{"formula": "amorphous ternary oxide containing gallium and zinc in a mole ratio of 5 to 1", "case": "Ga atom (bonded to 5 O at 1.90 to 1.95 Å), defect-free, melt-quenched sample 5", "xc": "HSE06 on r²SCAN geometries", "remark": "such values missed their lab check; a learned potential made the glass", "⁷¹Ga quadrupolar coupling constant C_Q [MHz]": 18.4}
{"formula": "amorphous Ga-Zn oxide (Ga:Zn = 2:1)", "case": "Ga atom (bonded to 4 O; 3.84 Å from the defect) at interstitial H (charge -1; as H on metal; nearest metals Zn at 1.6 Å, Zn at 1.7 Å, Zn at 2.8 Å, Ga at 3.0 Å and Zn at 3.1 Å)", "xc": "HSE06 on r²SCAN geometries", "remark": "such values missed their lab check; a learned potential made the glass; usually not the lowest form at this charge", "⁷¹Ga quadrupolar coupling constant C_Q [MHz]": 13.3}
{"formula": "amorphous ternary oxide containing indium and gallium in a mole ratio of 1 to 5", "case": "Ga atom (bonded to 4 O; 3.35 Å from the defect) at an O vacancy holding one H (charge -1; as H on metal; the missing O was bonded to 1 In and 2 Ga; nearest metals Ga at 1.4 Å, Ga at 1.6 Å, In at 2.4 Å, Ga at 2.8 Å and Ga at 3.4 Å)", "xc": "LAK on r²SCAN geometries", "remark": "such values missed their lab check; a learned potential made the glass; metals trap two of the electrons, and in HSE06 such forms are almost never as stable as charge +1", "⁷¹Ga quadrupolar coupling constant C_Q [MHz]": -14.1}
{"formula": "amorphous indium gallium zinc oxide with an atomic ratio of In:Ga:Zn = 3:1:2", "case": "Ga atom (bonded to 4 O; 2.92 Å from the defect) at an O vacancy holding two H (charge 0; as two H on metals; the missing O was bonded to 2 In, 1 Ga and 1 Zn; nearest metals In at 2.0 Å, In at 2.2 Å, Ga at 2.3 Å, Zn at 2.8 Å and Ga at 3.3 Å)", "xc": "r²SCAN", "remark": "such values missed their lab check; a learned potential made the glass; includes a lasting rearrangement of the glass", "⁷¹Ga quadrupolar coupling constant C_Q [MHz]": -18.9, "η_Q": 0.42}
{"formula": "amorphous ternary oxide containing gallium and zinc in a mole ratio of 1 to 5", "case": "Ga atom (bonded to 4 O; 3.95 Å from the defect) at an O vacancy (charge 0; the missing O was bonded to 1 Ga and 3 Zn; nearest metals Ga at 1.4 Å, Zn at 1.7 Å, Zn at 2.0 Å, Zn at 2.3 Å and Zn at 3.4 Å)", "xc": "HSE06 on r²SCAN geometries", "remark": "such values missed their lab check; a learned potential made the glass", "⁷¹Ga quadrupolar coupling constant C_Q [MHz]": 15.6}
{"formula": "amorphous indium gallium zinc oxide with an atomic ratio of In:Ga:Zn = 2:3:1", "case": "Ga atom (bonded to 4 O; 3.23 Å from the defect) at an O vacancy (charge +2; the missing O was bonded to 2 Ga and 1 Zn; nearest metals Ga at 2.0 Å, Zn at 2.1 Å, Zn at 2.7 Å, Ga at 3.2 Å and Ga at 3.2 Å)", "xc": "r²SCAN", "remark": "such values missed their lab check; a learned potential made the glass; includes a lasting rearrangement of the glass", "⁷¹Ga quadrupolar coupling constant C_Q [MHz]": 20.4, "η_Q": 0.72}
{"formula": "amorphous indium gallium zinc oxide with an atomic ratio of In:Ga:Zn = 1:4:1", "case": "Ga atom (bonded to 4 O; 2.76 Å from the defect) at an O vacancy holding one H (charge -1; as H on metal; the missing O was bonded to 1 In, 1 Ga and 1 Zn; nearest metals Zn at 2.2 Å, Ga at 2.2 Å, In at 2.5 Å, Ga at 2.8 Å and Zn at 3.1 Å)", "xc": "r²SCAN", "remark": "such values missed their lab check; a learned potential made the glass; it may ionize in a larger cell; metals trap two of the electrons, and in HSE06 such forms are almost never as stable as charge +1", "⁷¹Ga quadrupolar coupling constant C_Q [MHz]": 17.0, "η_Q": 0.74}
{"formula": "am-InGaZnO₄", "case": "Ga atom (bonded to 5 O; 3.55 Å from the defect) at an O vacancy with one H 2.3 Å away (charge +1; as H on metal; the missing O was bonded to 1 In, 1 Ga and 2 Zn; the metals nearest to the vacant site are Ga at 2.0 Å, Zn at 2.2 Å, Zn at 2.4 Å, In at 3.0 Å and Ga at 3.1 Å)", "xc": "LAK on r²SCAN geometries", "remark": "such values missed their lab check; a learned potential made the glass", "⁷¹Ga quadrupolar coupling constant C_Q [MHz]": -25.8}
{"formula": "amorphous Ga-Zn oxide (Ga:Zn = 1:1)", "case": "Ga atom (bonded to 4 O; 2.29 Å from the defect) at interstitial H (charge -1; as a hydroxyl; nearest metals Ga at 2.3 Å, Zn at 2.4 Å, Zn at 2.6 Å, Zn at 2.7 Å and Zn at 2.9 Å)", "xc": "HSE06 on r²SCAN geometries", "remark": "such values missed their lab check; a learned potential made the glass; metals trap two of the electrons", "⁷¹Ga quadrupolar coupling constant C_Q [MHz]": -19.2}
{"formula": "amorphous In-Ga oxide (In:Ga = 3:1)", "case": "Ga atom (bonded to 5 O; 3.61 Å from the defect) at an O vacancy (charge +2; the missing O was bonded to 3 In; nearest metals In at 2.4 Å, In at 2.6 Å, In at 2.8 Å, In at 2.8 Å and Ga at 2.9 Å)", "xc": "HSE06 on r²SCAN geometries", "remark": "such values missed their lab check; a learned potential made the glass; the sign means little, as η is near 1", "⁷¹Ga quadrupolar coupling constant C_Q [MHz]": 21.4}
{"formula": "amorphous indium gallium zinc oxide with an atomic ratio of In:Ga:Zn = 4:1:1", "case": "Ga atom (bonded to 4 O; 3.99 Å from the defect) at an O vacancy holding one H (charge +1; as H on metal; the missing O was bonded to 4 In; nearest metals In at 2.1 Å, In at 2.3 Å, In at 2.5 Å, In at 2.6 Å and Ga at 3.3 Å)", "xc": "r²SCAN", "remark": "such values missed their lab check; a learned potential made the glass; the sign means little, as η is near 1", "⁷¹Ga quadrupolar coupling constant C_Q [MHz]": -7.3, "η_Q": 0.96}
{"formula": "amorphous indium gallium zinc oxide with an atomic ratio of In:Ga:Zn = 1:3:2", "case": "Ga atom (bonded to 5 O; 2.36 Å from the defect) at an O vacancy holding one H (charge +1; as H on metal; the missing O was bonded to 1 Ga and 3 Zn; nearest metals Zn at 1.9 Å, Zn at 1.9 Å, Ga at 2.4 Å, Zn at 3.0 Å and Ga at 3.4 Å)", "xc": "HSE06 on r²SCAN geometries", "remark": "such values missed their lab check; a learned potential made the glass", "⁷¹Ga quadrupolar coupling constant C_Q [MHz]": 28.6}